{"formula": "Ta-Fe-Rh-Pt compound TaFeRhPt", "sg": "No. 47", "xc": "DFT (r2SCAN)", "magnetic moment [μB/atom]": 0.48}